Relaxed structures from a DFT study of Ge on Ga's site at the perfect basal screw dislocation in GaN (P63mc)

They can include metastable forms and reference structures, such as a clean host or a free molecule. Learned potentials proposed many of the starting structures, and made any amorphous part.

The defect in the dipole's cell (Ga287GeN288, charge -1), relaxed in r2SCAN:
576
Lattice="16.6421 -15.5336 1.5917 16.5744 15.5336 -1.592 0 0 12.7345" pbc="T T T"
N 23.267 7.441 -0.711
Ga 10.364 8.081 -0.624
N 12.205 7.448 -0.472
Ga 21.434 8.086 -0.525
N 21.434 10.043 -0.503
Ga 12.207 10.669 -0.487
N 21.431 4.864 -0.407
Ga 12.219 5.499 -0.413
N 17.734 7.46 -0.409
Ga 15.895 8.092 -0.398
N 15.896 10.042 -0.404
Ga 17.735 10.679 -0.401
N 15.9 4.866 -0.308
Ga 17.739 5.508 -0.318
N 17.731 12.631 -0.329
Ga 15.891 13.267 -0.305
N 12.202 2.262 -0.177
N 22.974 2.075 -0.097
N 17.711 2.274 -0.112
Ga 15.886 2.915 -0.133
Ga 21.332 2.903 -0.137
N 15.922 -0.318 0.148
Ga 17.755 0.326 0.134
Ga 12.239 0.317 0.185
N 3.862 2.272 0.202
Ga 29.731 2.91 0.165
N 17.767 -2.908 0.334
Ga 15.931 -2.267 0.305
N 21.377 -0.393 0.252
N 12.246 -2.915 0.388
Ga 21.435 -2.308 0.444
N 10.428 -0.325 0.377
Ga 23.189 0.282 0.411
N 26.03 2.22 0.382
Ga 10.412 -2.27 0.527
N 10.407 -5.492 0.642
Ga 7.611 2.9 0.56
N 7.614 4.849 0.611
Ga 26.052 5.478 0.59
Ga 23.306 -4.855 0.668
N 23.288 -2.908 0.657
N 27.01 -5.505 0.943
Ga 6.701 -4.854 0.925
N 24.226 4.839 0.937
Ga 24.202 8.074 0.861
N 6.689 -2.896 0.957
Ga 24.222 2.878 0.978
Ga 9.444 5.487 0.967
N 9.431 7.438 0.955
Ga 27.013 -2.273 1.065
N 20.498 7.457 1.083
Ga 13.132 8.086 1.127
N 13.135 10.033 1.11
Ga 20.504 10.674 1.106
N 28.851 -2.921 1.2
Ga 4.853 -2.274 1.168
N 27.03 -0.339 1.215
N 9.393 2.246 1.247
N 13.145 4.859 1.203
Ga 20.504 5.504 1.188
N 14.972 7.453 1.194
Ga 18.661 8.091 1.176
N 18.662 10.044 1.182
Ga 14.972 10.676 1.19
Ga 6.645 0.346 1.311
N 18.656 4.874 1.282
Ga 14.981 5.503 1.27
N 14.973 12.624 1.272
Ga 18.657 13.265 1.27
N 4.838 -0.322 1.383
N 32.535 -0.318 1.443
Ga 28.836 0.318 1.402
Ga 13.132 2.912 1.406
Ga 1.146 0.327 1.472
N 14.961 2.271 1.476
N 20.383 2.259 1.485
Ga 18.602 2.921 1.482
N 15 -13.262 1.706
Ga 18.681 -12.614 1.742
Ga 14.998 0.322 1.723
N 13.172 -0.322 1.793
N 18.654 -0.328 1.762
Ga 20.482 0.325 1.786
N 28.829 2.262 1.758
Ga 4.797 2.923 1.833
N 18.701 -10.664 1.904
Ga 15.013 -10.033 1.904
N 15.008 -2.909 1.912
Ga 18.684 -2.272 1.926
Ga 26.996 2.9 1.934
N 13.181 -10.673 1.962
Ga 20.536 -10.024 1.996
N 15.012 -8.081 1.984
Ga 13.17 -7.449 2.045
Ga 18.695 -7.443 2.007
N 18.693 -5.497 2.004
Ga 15.01 -4.859 1.991
N 20.515 -2.926 2.043
Ga 13.171 -2.271 1.955
Ga 9.445 0.317 1.96
N 6.591 2.238 2.022
N 20.535 -8.078 2.098
N 13.173 -5.498 2.067
Ga 20.534 -4.868 2.087
N 24.282 -0.344 2.089
N 27.001 4.853 2.149
N 9.468 -8.093 2.21
Ga 9.471 -4.858 2.246
N 9.463 -2.906 2.16
Ga 6.665 5.486 2.193
Ga 24.235 -7.453 2.307
N 24.24 -5.503 2.282
Ga 24.243 -2.272 2.266
N 7.635 -5.498 2.494
Ga 26.079 -4.864 2.524
Ga 7.639 -2.26 2.538
N 23.27 7.431 2.474
N 26.071 -2.922 2.617
N 10.388 4.848 2.6
Ga 23.277 5.463 2.553
Ga 10.365 8.079 2.561
N 12.206 7.447 2.712
Ga 21.435 8.081 2.658
N 21.436 10.039 2.681
Ga 12.207 10.669 2.696
N 3.92 -2.905 2.759
Ga 29.774 -2.272 2.816
N 7.686 -0.315 2.752
Ga 26.043 0.324 2.807
Ga 10.377 2.906 2.837
N 21.432 4.864 2.776
Ga 12.219 5.498 2.771
N 17.734 7.46 2.776
Ga 15.896 8.091 2.786
N 15.897 10.041 2.78
Ga 17.737 10.678 2.783
N 23.187 2.223 2.867
N 15.9 4.866 2.878
Ga 17.739 5.509 2.868
N 17.734 12.629 2.854
Ga 15.894 13.265 2.879
N 2.079 -0.318 3.037
N 29.785 -0.324 2.975
Ga 3.902 0.336 3.023
N 12.202 2.263 3.009
Ga 21.404 2.901 2.983
Ga 31.607 0.322 3.053
N 17.691 2.273 3.095
Ga 15.875 2.917 3.062
N 17.76 -13.26 3.31
Ga 15.927 -12.619 3.31
N 15.914 -0.32 3.337
Ga 17.743 0.327 3.325
Ga 29.759 2.914 3.349
N 21.433 -0.333 3.425
Ga 12.239 0.317 3.37
N 3.865 2.271 3.384
N 15.942 -10.669 3.482
Ga 17.776 -10.027 3.501
N 17.762 -2.907 3.526
Ga 15.926 -2.268 3.491
Ga 23.244 0.355 3.522
N 26.013 2.25 3.517
N 21.466 -10.661 3.589
Ga 12.254 -10.034 3.577
N 12.244 -8.08 3.644
N 17.773 -8.078 3.592
Ga 15.933 -7.442 3.576
N 15.933 -5.493 3.585
Ga 17.772 -4.855 3.588
N 12.246 -2.916 3.572
Ga 21.457 -2.275 3.625
N 10.428 -0.324 3.561
Ga 21.467 -7.447 3.706
N 21.469 -5.499 3.693
Ga 12.245 -4.865 3.663
Ga 10.412 -2.269 3.711
Ga 7.61 2.901 3.744
Ga 10.4 -7.452 3.788
N 10.406 -5.497 3.823
N 23.292 -2.908 3.844
N 7.614 4.849 3.796
Ga 26.058 5.495 3.781
N 23.304 -8.097 3.878
Ga 23.307 -4.855 3.854
Ga 24.203 8.08 4.042
N 27.012 -5.507 4.129
Ga 6.701 -4.854 4.107
N 6.689 -2.896 4.139
N 24.234 4.861 4.145
N 9.431 7.439 4.14
Ga 27.017 -2.268 4.243
Ga 9.444 5.488 4.152
Ga 24.235 2.906 4.255
N 20.499 7.458 4.266
Ga 13.132 8.087 4.31
N 13.135 10.034 4.294
Ga 20.504 10.676 4.288
N 28.852 -2.92 4.383
Ga 4.853 -2.275 4.351
N 27.039 -0.326 4.386
N 9.392 2.247 4.431
N 13.144 4.859 4.388
Ga 20.507 5.503 4.369
N 14.972 7.454 4.378
Ga 18.662 8.092 4.359
N 18.662 10.044 4.366
Ga 14.973 10.676 4.373
Ga 6.644 0.347 4.495
N 18.664 4.871 4.464
Ga 14.98 5.504 4.456
N 14.974 12.624 4.456
Ga 18.656 13.266 4.455
N 4.838 -0.322 4.567
N 32.542 -0.32 4.626
Ga 28.849 0.319 4.58
N 20.461 2.273 4.63
Ga 13.13 2.913 4.594
Ga 18.646 2.918 4.648
Ga 1.151 0.326 4.654
N 14.958 2.271 4.669
N 15.017 -13.263 4.891
Ga 18.686 -12.613 4.922
N 18.679 -0.318 4.939
Ga 14.996 0.323 4.911
N 28.836 2.267 4.928
N 13.171 -0.322 4.978
Ga 20.509 0.338 4.968
Ga 4.795 2.923 5.018
N 13.191 -10.67 5.143
N 18.703 -10.663 5.085
Ga 15.021 -10.028 5.087
N 15.007 -2.907 5.099
Ga 13.17 -2.271 5.139
Ga 18.692 -2.265 5.107
Ga 9.445 0.318 5.144
Ga 27.008 2.919 5.078
Ga 20.538 -10.023 5.179
N 15.014 -8.077 5.168
Ga 13.172 -7.443 5.228
Ga 18.698 -7.438 5.19
N 13.174 -5.494 5.249
N 18.699 -5.489 5.188
Ga 15.011 -4.856 5.175
N 20.528 -2.905 5.22
N 6.59 2.239 5.206
N 20.536 -8.076 5.283
Ga 20.54 -4.853 5.268
N 9.463 -2.904 5.343
N 24.29 -0.314 5.252
N 27.014 4.866 5.327
N 9.469 -8.083 5.395
Ga 9.472 -4.857 5.427
Ga 24.247 -2.253 5.439
Ga 6.664 5.488 5.377
Ga 24.236 -7.45 5.492
N 24.242 -5.499 5.467
N 7.635 -5.494 5.676
Ga 26.079 -4.858 5.705
Ga 7.639 -2.257 5.72
Ga 23.278 5.494 5.739
N 23.269 7.452 5.657
Ga 10.364 8.084 5.745
N 26.071 -2.913 5.794
N 10.388 4.849 5.784
Ga 21.431 8.09 5.842
N 3.92 -2.904 5.942
N 7.686 -0.313 5.935
N 12.204 7.45 5.896
N 21.435 10.046 5.865
Ga 12.208 10.671 5.88
Ga 29.777 -2.271 5.999
Ga 26.058 0.334 5.977
N 23.207 2.242 6.012
Ga 10.375 2.906 6.022
N 21.436 4.88 5.963
Ga 12.218 5.501 5.955
Ga 17.741 5.507 6.049
N 17.733 7.458 5.958
Ga 15.895 8.092 5.969
N 15.896 10.042 5.964
Ga 17.735 10.68 5.966
N 17.731 12.631 6.039
N 15.903 4.865 6.06
Ga 15.89 13.267 6.065
N 2.077 -0.317 6.224
N 29.793 -0.324 6.153
Ga 3.9 0.337 6.208
Ga 31.615 0.323 6.234
N 12.199 2.263 6.194
Ga 15.896 2.915 6.24
Ga 21.417 2.925 6.169
N 17.726 2.277 6.267
N 17.773 -13.261 6.492
Ga 15.945 -12.616 6.491
N 15.928 -0.315 6.519
Ga 17.761 0.33 6.507
Ga 29.787 2.921 6.514
N 21.448 -0.317 6.609
Ga 12.238 0.318 6.554
N 3.863 2.272 6.57
N 26.026 2.266 6.643
N 15.95 -10.666 6.663
Ga 17.782 -10.023 6.683
N 17.77 -2.9 6.708
Ga 15.932 -2.265 6.674
N 10.427 -0.322 6.745
Ga 23.263 0.357 6.705
N 21.466 -10.66 6.772
Ga 12.265 -10.024 6.758
N 12.248 -8.072 6.827
N 17.777 -8.074 6.775
Ga 15.938 -7.438 6.759
N 15.938 -5.489 6.768
Ga 12.247 -4.86 6.846
Ga 17.777 -4.85 6.772
N 12.246 -2.913 6.756
Ga 21.465 -2.263 6.808
Ga 21.468 -7.44 6.89
N 21.472 -5.488 6.875
Ga 10.413 -2.267 6.894
Ga 7.609 2.901 6.928
Ga 10.405 -7.441 6.97
N 10.408 -5.489 7.005
Ga 23.312 -4.842 7.037
N 23.302 -2.89 7.023
N 7.614 4.85 6.978
Ga 26.065 5.512 6.957
N 23.303 -8.094 7.061
Ga 24.206 8.107 7.219
N 27.011 -5.5 7.312
Ga 6.7 -4.845 7.289
N 6.689 -2.89 7.322
N 24.239 4.877 7.312
Ga 9.443 5.489 7.335
N 9.43 7.44 7.322
Ga 27.019 -2.266 7.421
Ga 24.264 2.928 7.422
N 20.493 7.466 7.448
Ga 4.852 -2.271 7.533
N 27.049 -0.329 7.549
Ga 13.132 8.088 7.494
Ga 18.657 8.096 7.541
N 13.134 10.036 7.479
N 18.66 10.048 7.549
Ga 20.501 10.683 7.471
N 28.854 -2.918 7.565
N 9.39 2.247 7.615
N 13.146 4.86 7.57
N 18.663 4.872 7.647
Ga 14.982 5.504 7.638
Ga 20.498 5.514 7.554
N 14.972 7.454 7.561
Ga 14.97 10.678 7.557
N 14.968 12.627 7.641
Ga 18.654 13.268 7.638
Ga 6.644 0.348 7.679
N 4.837 -0.32 7.751
N 32.534 -0.317 7.816
Ga 1.145 0.328 7.841
Ga 28.859 0.322 7.755
N 14.965 2.272 7.843
N 20.494 2.285 7.818
Ga 13.135 2.913 7.774
Ga 18.664 2.92 7.833
N 15.036 -13.263 8.064
Ga 18.683 -12.613 8.11
N 18.696 -0.31 8.124
Ga 15 0.324 8.091
N 28.888 2.266 8.08
N 13.174 -0.32 8.16
Ga 20.529 0.348 8.161
Ga 4.795 2.924 8.202
Ga 27.076 2.924 8.19
N 13.201 -10.663 8.32
N 18.702 -10.663 8.271
Ga 15.029 -10.024 8.269
N 15.018 -8.074 8.35
N 15.009 -2.905 8.28
Ga 13.172 -2.269 8.322
Ga 18.699 -2.26 8.291
Ga 9.444 0.318 8.328
Ga 20.537 -10.022 8.362
Ga 13.178 -7.439 8.411
Ga 18.699 -7.436 8.375
N 13.176 -5.49 8.432
N 18.702 -5.486 8.371
Ga 15.014 -4.854 8.359
N 20.536 -2.895 8.403
N 24.287 -0.286 8.445
N 6.589 2.24 8.39
N 20.537 -8.075 8.464
Ga 20.543 -4.846 8.452
N 9.464 -2.897 8.525
N 27.027 4.876 8.49
N 9.47 -8.067 8.574
N 24.243 -5.495 8.647
Ga 9.476 -4.847 8.61
Ga 24.246 -2.231 8.626
Ga 6.664 5.487 8.56
Ga 24.236 -7.447 8.674
N 23.257 7.495 8.82
N 7.638 -5.474 8.857
Ga 26.078 -4.849 8.889
Ga 7.639 -2.257 8.905
Ga 23.26 5.545 8.882
Ga 10.363 8.085 8.927
N 26.07 -2.9 8.977
N 10.388 4.849 8.966
Ga 21.422 8.106 9.023
N 21.429 10.058 9.048
N 3.918 -2.898 9.125
N 7.686 -0.313 9.12
Ga 26.088 0.346 9.137
N 21.432 4.895 9.141
Ga 12.219 5.5 9.138
N 12.204 7.45 9.079
N 17.734 7.46 9.142
N 15.896 10.043 9.147
Ga 12.203 10.674 9.064
Ga 29.768 -2.267 9.186
N 23.274 2.318 9.207
Ga 10.377 2.906 9.204
N 15.903 4.866 9.243
Ga 17.741 5.509 9.233
Ga 15.895 8.093 9.153
Ga 17.735 10.681 9.15
N 17.73 12.632 9.222
Ga 15.889 13.268 9.247
N 29.772 -0.319 9.348
N 2.075 -0.316 9.407
Ga 3.9 0.337 9.392
Ga 31.598 0.324 9.425
N 12.202 2.263 9.374
N 17.721 2.277 9.438
Ga 15.894 2.916 9.419
Ga 21.442 2.945 9.371
N 17.763 -13.26 9.68
Ga 15.93 -12.619 9.685
N 15.928 -0.316 9.699
Ga 12.24 0.318 9.736
Ga 17.761 0.331 9.687
N 26.141 2.244 9.694
Ga 29.74 2.911 9.723
N 21.476 -0.297 9.799
N 3.862 2.272 9.754
N 15.945 -10.668 9.851
Ga 12.274 -10.02 9.937
Ga 17.778 -10.026 9.868
Ga 15.936 -7.44 9.945
N 12.248 -2.912 9.939
N 17.768 -2.902 9.886
Ga 15.932 -2.265 9.856
N 10.428 -0.322 9.929
Ga 23.298 0.395 9.938
N 21.465 -10.66 9.956
N 12.253 -8.069 10.007
N 17.775 -8.077 9.957
N 15.936 -5.49 9.952
Ga 12.249 -4.859 10.031
Ga 17.775 -4.851 9.954
Ga 21.473 -2.253 9.995
Ga 21.468 -7.445 10.071
N 21.473 -5.496 10.054
Ga 10.413 -2.267 10.079
Ga 7.61 2.901 10.111
Ga 26.075 5.524 10.122
N 23.304 -8.095 10.243
Ga 10.411 -7.434 10.151
N 10.409 -5.483 10.187
Ga 23.31 -4.845 10.217
N 23.302 -2.894 10.202
N 7.614 4.849 10.162
N 24.228 4.975 10.413
Ga 24.203 8.078 10.407
N 27.008 -5.5 10.494
Ga 6.7 -4.849 10.477
N 6.689 -2.892 10.507
Ga 9.444 5.488 10.518
N 9.43 7.439 10.505
Ga 27.005 -2.256 10.616
Ge 24.404 2.976 10.609
N 20.497 7.466 10.633
Ga 4.852 -2.273 10.718
Ga 20.504 5.511 10.741
N 14.972 7.454 10.745
Ga 13.132 8.088 10.677
Ga 18.66 8.095 10.727
N 13.134 10.035 10.66
N 18.66 10.047 10.733
Ga 14.97 10.678 10.74
Ga 20.501 10.681 10.659
N 28.843 -2.914 10.751
N 27.011 -0.317 10.767
N 9.391 2.247 10.798
N 13.145 4.859 10.753
N 18.662 4.875 10.831
Ga 14.981 5.504 10.821
N 14.968 12.627 10.823
Ga 18.655 13.267 10.822
N 4.837 -0.321 10.935
Ga 6.644 0.347 10.862
N 32.532 -0.317 10.998
Ga 1.143 0.328 11.024
Ga 28.822 0.328 10.955
N 14.963 2.271 11.023
N 20.462 2.278 10.982
Ga 13.134 2.912 10.956
Ga 18.647 2.921 11.009
N 15.006 -13.262 11.261
Ga 18.681 -12.614 11.295
N 13.174 -0.321 11.343
N 18.683 -0.316 11.301
Ga 15 0.323 11.272
Ga 20.52 0.338 11.344
N 28.794 2.272 11.303
Ga 4.795 2.923 11.385
Ga 26.921 2.894 11.449
N 13.187 -10.671 11.511
N 18.701 -10.664 11.455
Ga 15.018 -10.031 11.457
Ga 20.536 -10.024 11.546
N 15.014 -8.079 11.534
Ga 15.012 -4.857 11.543
N 15.009 -2.907 11.462
Ga 13.172 -2.27 11.506
Ga 18.695 -2.265 11.471
Ga 9.444 0.318 11.511
N 20.536 -8.077 11.647
Ga 13.173 -7.444 11.599
Ga 18.696 -7.442 11.558
N 13.174 -5.494 11.618
N 18.696 -5.495 11.553
Ga 20.538 -4.864 11.626
N 20.524 -2.922 11.567
N 6.59 2.239 11.573
N 9.463 -2.904 11.71
N 24.261 -0.314 11.657
N 26.991 4.853 11.685
Ga 6.664 5.486 11.744
N 9.482 -8.058 11.754
N 24.239 -5.5 11.83
Ga 9.473 -4.858 11.797
Ga 24.237 -2.254 11.814
Ga 24.235 -7.451 11.857
N 7.635 -5.492 12.045
Ga 26.076 -4.857 12.074
Ga 7.639 -2.259 12.089
N 10.388 4.848 12.15
Ga 23.28 5.472 12.084
N 26.065 -2.912 12.167
N 3.919 -2.9 12.311
N 7.686 -0.314 12.303
Ga 29.769 -2.267 12.367
Ga 26.02 0.321 12.382
Ga 10.377 2.906 12.387
N 29.774 -0.319 12.527
N 2.076 -0.316 12.589
Ga 3.9 0.336 12.575
Ga 31.598 0.324 12.605
N 17.759 -13.26 12.863
Ga 15.925 -12.62 12.867
N 15.941 -10.669 13.036
N 21.465 -10.661 13.14
Ga 12.248 -10.041 13.126
Ga 17.775 -10.028 13.053
N 17.773 -8.08 13.142
Ga 15.933 -7.444 13.128
N 15.934 -5.494 13.136
Ga 17.774 -4.856 13.137
N 12.245 -8.084 13.194
N 21.466 -5.498 13.24
Ga 12.246 -4.863 13.216
Ga 10.404 -7.446 13.343
Ga 21.465 -7.446 13.255
N 23.302 -8.096 13.427
